Simulation summary

Task: estimate the r²SCAN result for an ordered alloy formed by replacing 1 out of every 16 Si atoms with Sn in silicon in Fd-3m (charge-neutral Si15Sn cell with F-43m symmetry, under [111] uniaxial tensile stress, remaining stresses zero).
Answer: ΔV/V0 at 1% tensile strain 0.7 %, ΔV/V0 at 2.5% tensile strain 1.7 %, ΔV/V0 at 5% tensile strain 3.5 %, ΔV/V0 at 7.5% tensile strain 5.3 %, ΔV/V0 at 10% tensile strain 7.2 % and ΔV/V0 at 12.5% tensile strain 9.2 %